C22H36F8I2N2O2 in P-1 | r2SCAN+rVV10 | formation enthalpy: -0.37 eV/atom
In2Zn9Y3 in Immm | r²SCAN | formation enthalpy: -0.39 eV/atom
Zn4MgCa2Ba in R-3m | r²SCAN | formation enthalpy: -0.13 eV/atom
Al2AsS4 in P4/nnc | r²SCAN | formation enthalpy: -0.88 eV/atom